Computed values

Calculations on Ti₂Au₅As₂ (Pmc2₁) with r²SCAN+rVV10 yield a ρ_calc of 12.97 g/cm^3, an energy relative to the most stable decomposition products of 71 meV per atom, a cohesive energy of the solid of 4.30 eV/atom and a DOS(EF) of 0.51 per eV per atom.

With r2SCAN meta-GGA, we obtain for NaSbO₃ (C2/c) a ρ_calc of 4.65 g/cm^3, an energy relative to the most stable decomposition products of 48 meV per atom and a cohesive energy of the solid of 4.17 eV/atom. Measurements on NaSbO3 (brizziite, R-3) find a density of 4.95 g/cm³ (calculated from X-ray cell).

Calculations on Ru₂WO₆ (P4₂/mnm) with r²SCAN+U yield a ρ_calc of 8.27 g/cm^3, an energy relative to the most stable decomposition products of 52 meV per atom and a DOS(EF) of 0.07 per eV per atom.

Calculations on CoGa₂O₅ (Pnnm) with r²SCAN+U yield a ρ_calc of 4.66 g/cm^3 and an energy relative to the most stable decomposition products of 200 meV per atom.

With r2SCAN meta-GGA, we obtain for Mo₄Si (R3̄m) a ρ_calc of 9.21 g/cm^3, an energy relative to the most stable decomposition products of 113 meV per atom, a cohesive energy of the solid of 5.59 eV/atom and a DOS(EF) of 0.49 per eV per atom.

With r2SCAN meta-GGA, we obtain for SrAgAuGe (Pmm2) a ρ_calc of 8.31 g/cm^3, a cohesive energy of the solid of 3.53 eV/atom and a DOS(EF) of 0.357 per eV per atom.

With r2SCAN meta-GGA, we obtain for Ba₂NiThO₆ (C2/m) a ρ_calc of 7.17 g/cm^3, an energy relative to the most stable decomposition products of 47 meV per atom and a cohesive energy of the solid of 5.92 eV/atom.

Calculations on BiSc2O5 (Immm) with r²SCAN+rVV10 yield a ρ_calc of 5.69 g/cm^3, an energy relative to the most stable decomposition products of 229 meV per atom, a cohesive energy of the solid of 5.81 eV/atom and a DOS(EF) of 0.16 per eV per atom.

With r2SCAN meta-GGA, we obtain for ZnSb2O6 (P42/mnm) a ρ_calc of 6.60 g/cm^3, an energy relative to the most stable decomposition products of -117 meV per atom and a cohesive energy of the solid of 4.23 eV/atom. In experiments on ZnSb2O6 (P42/mnm), the density is 6.73 g/cm³ (ordoñezite, calculated from X-ray cell).

Calculations on LaHfNbO5 (Pca21) with r²SCAN+rVV10 yield a ρ_calc of 7.56 g/cm^3, an energy relative to the most stable decomposition products of 43 meV per atom and a cohesive energy of the solid of 7.48 eV/atom.

With r²SCAN+rVV10, we obtain for Mg2NiP2 (P63/mmc) a ρ_calc of 3.65 g/cm^3, an energy relative to the most stable decomposition products of 154 meV per atom, a cohesive energy of the solid of 3.69 eV/atom and a DOS(EF) of 0.32 per eV per atom.

With r2SCAN meta-GGA, we obtain for MgSe (P4/nmm) (without spin polarization) a ρ_calc of 3.45 g/cm^3 and a cohesive energy of the solid of 3.44 eV/atom. Experimentally, MgSe (phase not stated) has a density of 4.21 g/cm³ and a cohesive energy of 662 kJ/mol (heats of formation).

Calculations on Sr3GaSb3 (P21/c) (no spin) with r2SCAN meta-GGA yield a ρ_calc of 4.85 g/cm^3 and a cohesive energy of the solid of 3.33 eV/atom. Experiment gives Sr3GaSb3 (P21/c) a density of 4.92 g/cm³ (theoretical density from unit cell).

Calculations on Sr2FeO3F (P4/nmm) with r²SCAN+U yield a ρ_calc of 5.04 g/cm^3 and an energy relative to the most stable decomposition products of 3 meV per atom.

With r2SCAN meta-GGA, we obtain for TiTa₂NbFe₈Sn₄ (P4/mmm) a ρ_calc of 10.08 g/cm^3, an energy relative to the most stable decomposition products of 54 meV per atom, a cohesive energy of the solid of 4.88 eV/atom and a DOS(EF) of 0.46 per eV per atom.

Calculations on BaYO(BO₃) (P3₁21) with r2SCAN meta-GGA yield a ρ_calc of 4.91 g/cm^3, an energy relative to the most stable decomposition products of 19 meV per atom and a cohesive energy of the solid of 6.70 eV/atom.

With r²SCAN+rVV10, we obtain for MgC (P3̄m1) a ρ_calc of 1.94 g/cm^3, an energy relative to the most stable decomposition products of 43 meV per atom, a cohesive energy of the solid of 4.72 eV/atom and a DOS(EF) of 0.21 per eV per atom.

Calculations on Y₂Zn₂O₅ (Pnma) with r2SCAN meta-GGA yield a ρ_calc of 5.41 g/cm^3, an energy relative to the most stable decomposition products of 56 meV per atom and a cohesive energy of the solid of 5.64 eV/atom.

With r2SCAN meta-GGA, we obtain for Zn₂Ga₂O₅ (P2₁) a ρ_calc of 6.03 g/cm^3, an energy relative to the most stable decomposition products of 45 meV per atom and a cohesive energy of the solid of 4.42 eV/atom.

Calculations on PtIn₂GeS₅ (Cmcm) with r²SCAN+rVV10 yield a ρ_calc of 5.91 g/cm^3, an energy relative to the most stable decomposition products of 117 meV per atom and a cohesive energy of the solid of 3.99 eV/atom.

With r²SCAN+rVV10, we obtain for BaSnNbN₃ (P2₁/c) a ρ_calc of 6.34 g/cm^3, an energy relative to the most stable decomposition products of 5 meV per atom and a cohesive energy of the solid of 5.40 eV/atom.

Calculations on HfFeSi₃ (Immm) with r2SCAN meta-GGA yield a ρ_calc of 7.45 g/cm^3, an energy relative to the most stable decomposition products of 59 meV per atom, a cohesive energy of the solid of 5.46 eV/atom and a DOS(EF) of 0.25 per eV per atom.

Calculations on hexagonal Ta₂N (P3̄1m) with r2SCAN meta-GGA yield a ρ_calc of 15.67 g/cm^3, a cohesive energy of the solid of 7.94 eV/atom and a DOS(EF) of 0.293 per eV per atom. In experiments on Ta2N (P63/mmc), the cohesive energy is 7.98 eV per atom (atomization enthalpy at 298 K, thermochemical cycle). In experiments on Ta2N (hexagonal), the density is 15.81 g/cm³.

Calculations on pyrochlore Bi₂Pt₂O₇ with r2SCAN meta-GGA yield a ρ_calc of 10.79 g/cm^3, an energy relative to the most stable decomposition products of 11 meV per atom and a cohesive energy of the solid of 4.23 eV/atom.

With r²SCAN+rVV10, we obtain for Zn3NiTe5 (P3m1) a ρ_calc of 6.28 g/cm^3, an energy relative to the most stable decomposition products of 112 meV per atom, a cohesive energy of the solid of 2.82 eV/atom and a DOS(EF) of 0.30 per eV per atom.

Calculations on AuGa₃O₆ (Pmna) with r2SCAN meta-GGA yield a ρ_calc of 7.07 g/cm^3, an energy relative to the most stable decomposition products of 81 meV per atom and a cohesive energy of the solid of 4.42 eV/atom.

With r2SCAN meta-GGA, we obtain for CaAl₂C₂ (P3̄m1) a ρ_calc of 3.02 g/cm^3, an energy relative to the most stable decomposition products of -87 meV per atom and a cohesive energy of the solid of 5.25 eV/atom.

With r2SCAN meta-GGA, we obtain for Zr₈C₄N₃ (C2/m) a ρ_calc of 6.73 g/cm^3, an energy relative to the most stable decomposition products of 21 meV per atom, a cohesive energy of the solid of 7.41 eV/atom and a DOS(EF) of 0.24 per eV per atom.

With r²SCAN+rVV10, we obtain for Au2Sn2O3 (P4/nmm) a ρ_calc of 11.52 g/cm^3, an energy relative to the most stable decomposition products of 251 meV per atom, a cohesive energy of the solid of 4.33 eV/atom and a DOS(EF) of 0.17 per eV per atom.

Calculations on MgPNS₂ (P4₂/mcm) with r²SCAN+rVV10 yield a ρ_calc of 2.21 g/cm^3, an energy relative to the most stable decomposition products of 321 meV per atom and a cohesive energy of the solid of 3.92 eV/atom.

With r²SCAN+rVV10, we obtain for BiAsS₃ (P2₁2₁2₁) a ρ_calc of 5.19 g/cm^3, an energy relative to the most stable decomposition products of 38 meV per atom and a cohesive energy of the solid of 3.24 eV/atom.

Calculations on Ti₃Ru₈B₆ (Pbam) (without spin polarization) with r2SCAN meta-GGA yield a ρ_calc of 8.77 g/cm^3, a cohesive energy of the solid of 6.59 eV/atom and a DOS(EF) of 0.209 per eV per atom.